Calculated properties

| Formula | Symmetry | Case | Theory | Remark | Result |
|---|---|---|---|---|---|
| clean (110) surface of molybdenum | - | N atom (bonded to H, and to 3 Mo of the surface) of intact adsorbed NH, θ = 0.89 nm⁻² | RPBE ΔSCF on r2SCAN+rVV10 geometries | - | N 1s core-level binding energy relative to E_F (calibrated against one experimental peak) 397.33 eV |
| monoclinic HfO2 | - | Si dopant on a Hf site neighboring a Ca dopant on a Hf site, charge -2, atom: Ca with 7 O at 2.18 to 2.42 Å, part of the defect | PBEsol ΔSCF on r2SCAN geometries | such values missed their lab check, which had only other elements | Ca 2p XPS chemical shift vs. Ca on the Hf site (q = -2) 0.46 eV |
| the reaction HCOOH* → COOH* + H* on Ru(10-15) precovered with 1.8 (Cp) per nm² | - | 1.69 nm² cell | harmonic transition-state theory on r2SCAN+rVV10//rev-vdW-DF2 | the same calculation in rev-vdW-DF2 missed its lab check on clean surfaces' barriers; no saddle, as the path falls straight to the products | log10 of the forward rate coefficient in s⁻¹ at 200 °C 13.0; log10 of the forward rate coefficient in s⁻¹ at 300 °C 13.1; log10 of the forward rate coefficient in s⁻¹ at 400 °C 13.1; log10(k_rev/s⁻¹) at 300 °C, per site at unit coverages 4.2 |
| cubic Cu | Fm-3m | platinum as a solute on the (111) face, Pt adatom at an fcc hollow site on the terrace, unreconstructed vicinal (557) surface, A-type steps, terrace width 12.4 Å, one Pt per 7.6 Å of step length | GGA-PBEsol | converged only to about 0.04 eV | change in work function (Φ − Φ_clean) -0.10 eV |
| ζ-Nb2O5 | - | Li dopant on a Nb site | HSE | the host's gap is unsure | (+/−) level relative to the valence band maximum 1.54 eV; (+/−) level's depth below the conduction band minimum 2.54 eV |
| amorphous Ga2O3 | - | O atom (bonded to 3 Ga; 3.39 Å from the defect) at an O vacancy (charge 0; the missing O was bonded to 4 Ga; nearest metals Ga at 2.0 Å, Ga at 2.1 Å, Ga at 2.3 Å, Ga at 2.3 Å and Ga at 3.1 Å) | r²SCAN | such values missed their lab check; a learned potential made the glass | nuclear quadrupole coupling constant C_Q of ¹⁷O 2.88 MHz; η_Q 0.42 |
| alpha-quartz SiO2 | P3221 | O self-interstitial neighboring a Hf dopant on a Si site, charge +2, spin 1, about C1 symmetry, nucleus: Hf with 6 O at 1.89 to 2.62 Å, part of the defect, 3.44 Å from the atom with the most spin | HSE | the isotropic part lacks core polarization | smallest-magnitude principal value of the ¹⁷⁷Hf hyperfine tensor -0.64 MHz; intermediate-magnitude principal value of the ¹⁷⁷Hf hyperfine tensor -0.74 MHz; largest-magnitude principal value of the ¹⁷⁷Hf hyperfine tensor -0.76 MHz |
| single O atom inserted into amorphous W64B20N16 | - | single cell, lowest-energy site, W neighbors at 2.01, 2.04, 2.08 and 2.11 Å | r²SCAN | a learned potential made the glass | Bader charge Q_B of oxygen -1.25 e; approximate partial volume of O 8.2 Å³; maximum host-atom displacement (W atom) 0.80 Å |
| bare bixbyite Y2O3(111) | - | reaction Y* + GeCl4(g) → [1 Ge in Y's place, with 1 Cl adsorbed]* + YCl3(g) at a top Y atom (originally bonded to 5 O), 1.94 nm² cell | r2SCAN+rVV10 | not checked against measurements | reaction energy for the conversion step -0.68 eV |
| HfZrO4 | Pc | Sr on Hf's site next to Sr on Hf's site, polar orthorhombic phase, Hf and Zr in alternate (001) planes, charge -1, spin 1/2, about C1 symmetry, nucleus: Hf with 7 O at 2.04 to 2.28 Å, 3.11 Å from the atom with the most spin | r2SCAN on HSE06 geometries | this charge is never the stable one | Voronoi spin population of the atom -0.004 electrons |
| Ge(110), with one H on each top Ge atom | - | etch step (*Ge)(*GeH)2Ge(OH) + H2O(g) + H2O(g) → (*Ge)(*GeH)Ge(OH)2 + *GeH2 + H2O(g) (H2O breaking the Ge-Ge chain bond, with a second H2O as the proton's relay), 1.36 nm² cell | HSE06-D3(BJ)//r2SCAN+rVV10 | its k-points omit Γ, so the gap may be too wide | calculated electronic gap of the starting thin slab model, counting surface states 2.47 eV; HOMO level of the slab before the etch step (E_vac = 0) -5.30 eV; vacuum-aligned LUMO level of the starting slab -2.84 eV; calculated energy gap E_g of the thin slab with its surface states at the transition state 2.28 eV; calculated band gap E_g of the thin slab after reaction (surface states included, any gas-phase product removed) 2.39 eV; vacuum-referenced energy of the slab's highest occupied state after reaction and desorption of any volatile product -5.21 eV |
| aluminum nitride (AlN) | - | Si dopant on an Al site neighboring a Ge dopant on an Al site, charge -1, spin 1/2, about Cs symmetry, nucleus: Al with 4 N at 1.83 to 1.95 Å, 3.24 Å from the atom with the most spin, mean of 2 alike | PBEsol on HSE06 geometries | this charge is never the stable one | aluminum-27 nuclear quadrupole coupling eQV_zz/h 3.46 MHz; Voronoi spin population of the atom 0.006 electrons |